triclinic LiMoS2 (P-1, #2) by DFT-HSE06 => calculated band gap 1.6 eV
hexagonal K3P (P63/mmc, #194) by GW (G0W0@r2SCAN) => calculated band gap 1.1 eV
P4Se5S (Cm) by DFT-HSE06 => calculated band gap 1.7 eV
SrPbWO5 (C2/m) by DFT-r2SCAN => calculated band gap 3.0 eV
monoclinic Rb2NaLuF6 (P21/c, #14) by DFT-HSE06 => calculated band gap 8.5 eV
rhombohedral Li5BC2 (R-3m, #166) by DFT-HSE06 => calculated band gap 1.6 eV
Ba2SnOS3 (Ama2) by r2SCAN+rVV10 => calculated band gap 3.1 eV
trigonal SbB2O4F (P31, #144) by r2SCANh => calculated band gap 5.6 eV
tetragonal NaInSe2 (I4/mcm, #140) by an optimally tuned hybrid with spin-orbit coupling => calculated band gap 2.7 eV
tetragonal LuBiO2Cl2 (P4mm, #99) by DFT-HSE06 => calculated band gap 4.0 eV
Sr2BN2Br (R-3m) by DFT-HSE06 => calculated band gap 3.5 eV
rhombohedral Ba3Cd2O3S2 (R3m, #160), start: r²SCAN by GW (G0W0@r2SCAN) => calculated band gap 3.4 eV
monoclinic Na2BeP2O7 (C2, #5) by DFT-HSE06 => calculated band gap 6.8 eV
tetragonal Zn4MnTe5 (I-4, #82) by DFT-HSE06 => calculated band gap 2.5 eV
Li5CaYbBi3 (I4mm) by r2SCAN+rVV10 => calculated band gap 0.1 eV
orthorhombic LiSrAs (Pnma, #62) by DFT-r2SCAN => calculated band gap 1.5 eV